Calculated properties

Formula; System; Method; Remark; Result
amorphous Si₀.₉₅B₀.₀₅O₁.₉₇₅; -; r2SCAN+rVV10; a learned potential made the glass; material density 2.24 g/cm³
amorphous SiZrMgOxNy (Si:Zr:Mg = 66:19:15, O:N = 65:35); -; r2SCAN+rVV10; "a learned potential made the glass; this method failed its lab check; its conductivities tend to be low"; "Allen-Feldman thermal conductivity at 300 K 0.966 W m-1 K-1; thermal diffusivity κ/(ρc) at 300 K 0.456 mm²/s"
amorphous Te–O (33.3 at.% Te and 66.7 at.% O); Al replacing Te (Al_Te), averaged over sites; HSE06; "this method missed its lab check; a learned potential made the glass; only 1 of 6 sites gave a value"; "unrelaxed charge transition level from E_VBM, 0 → -1 in the 0 geometry 2.65 eV; E_C − E_t, vertical transition 0 → -1 1.26 eV"
amorphous Sn66Zn29Si5 oxide; -; r2SCAN+rVV10; a learned potential made the glass; "average O Born effective charge Z* -2.03 e; average Si Born effective charge Z* 3.32 e; average Sn Born effective charge Z* 4.02 e; average Zn Born effective charge Z* 2.24 e"
amorphous Si32As24Se44; -; r2SCAN+rVV10; a learned potential made the glass; "material density 3.507 g/cm³; tensile modulus 20.354 GPa; average coordination number 2.877; mean nearest-neighbour bond distance 2.348 angstrom; ΔE_form -0.223 eV atom⁻¹"
amorphous Hf₀.₇₇Al₀.₂₃O₁.₈₈₅; -; r2SCAN+rVV10; a learned potential made the glass; "c_v (harmonic, 500 K) 0.365 J g⁻¹ K⁻¹; c_v (harmonic, 600 K) 0.378 J g⁻¹ K⁻¹"
amorphous In42Sn27Ge18Si13 oxide; -; r2SCAN+rVV10; "a learned potential made the glass; this method failed its lab check; its conductivities tend to be low"; "AF thermal conductivity at 100 K 0.401 W m-1 K-1; AF thermal conductivity at 150 K 0.521 W m-1 K-1; AF thermal conductivity at 200 K 0.601 W m-1 K-1; AF thermal conductivity at 250 K 0.656 W m-1 K-1; AF thermal conductivity at 400 K 0.741 W m-1 K-1; AF thermal conductivity at 500 K 0.767 W m-1 K-1"
amorphous In70Hf30 oxide; -; r2SCAN+rVV10; a learned potential made the glass; "average Hf Born effective charge Z* 4.91 e; average In Born effective charge Z* 3.33 e; average O Born effective charge Z* -2.30 e"